Computed values

With r²SCAN, we obtain for the (010) surface of TbFeAl2 (space group Cmcm) an E_vac − EF of 2.8 eV.
Calculations on a (101̄)-oriented surface of Rb₂MgZn₂Si₂H₁₀ (space group P1̄) with r²SCAN yield a surface energy of 0.2 J m-2.
With r²SCAN, we obtain for Zr₃NbO (space group Pm3̄m) a ρ of 7.03 g/cm^3, a decomposition energy (negative if stable) of 96 meV/atom, a cohesive energy (E_coh) of 6.39 eV per atom and a Fermi-level density of states of 0.54 per eV per atom.
Calculations on CaPd₆Bi (space group P6̄m2) with r²SCAN yield a calculated electronic band gap of 0.0 eV.
With r²SCAN, we obtain for Li₂Nb₃O₆H (space group P6̄m2) a calculated electronic band gap of 1.7 eV.
Calculations on CuAlGeSiP₄ (space group I4̄) with HSE yield a calculated min. direct gap of 1.71 eV and a calculated band gap with SOC of 1.47 eV.
With r²SCAN, we obtain for the (101) surface of Sr4La5In5Ta2O24 (space group P-1) a surface energy of 1.2 J m-2.
Calculations on Al₂TaV₃O₁₃ (space group C2/m) with r²SCAN yield a shear modulus of elasticity of 65 GPa and an E of 166 GPa.
With r²SCAN+rVV10, we obtain for Pt₂AuSe₆ (space group C2/m) a formation energy per atom of -0.3 eV per atom.
Calculations on Sr₄Pb₄FeAl₃V₄O₂₄ (space group P4̄3m) with HSE yield a ρ of 7.08 g/cm^3 and a decomposition energy (negative if stable) of 162 meV/atom.
With r²SCAN+rVV10, we obtain for Be₄PoSe₃ (space group Pmn2₁) a ρ of 5.29 g/cm^3, a decomposition energy (negative if stable) of 65 meV/atom and a cohesive energy (E_coh) of 3.93 eV per atom.
Calculations on PrBi₈Fe₇(BO₃)₁₆ (space group R3̄) with r²SCAN+U, from the elastic constants yield a longitudinal elastic wave velocity of the polycrystalline aggregate of 6.21 km s⁻¹, a polycrystalline transverse sound velocity of 3.21 km s⁻¹ and a ΘD (elastic) of 468 K.